{"formula": "Mg2Ti2Ir2InAl", "sg": "#115", "xc": "HSE06", "a-axis lattice constant [Å]": 4.433, "cell parameter along the c axis [Å]": 6.358, "crystallographic density D_x [g/cm^3]": 8.911, "avg. NN distance r_NN [Å]": 2.700, "shortest Ti–X distance (X in the first shell) [Å]": 2.671, "maximum first-shell bond length around titanium [Å]": 3.179}
{"formula": "NbCo4Ti5", "sg": "#123", "case": "at p = 6 GPa", "xc": "OFR2", "mean density of states in a window of roughly ±0.2 eV centred on E_F [states/eV per atom]": 0.749, "degree of spin polarisation around E_F [%]": 36.23, "maximum atom-resolved spin moment [μB]": 1.066}
{"formula": "TiSn3Se8", "case": "ultrathin sheet, -0.75% in-plane uniaxial strain perpendicular to the shortest lattice vector", "xc": "PBEsol", "work function [eV]": 5.69}
{"formula": "CsRb3Cu2Sn2", "sg": "#6", "case": "(010) in-plane biaxial strain of +0.5%", "xc": "r2SCAN", "mean atomic volume [Å3/atom]": 40.0}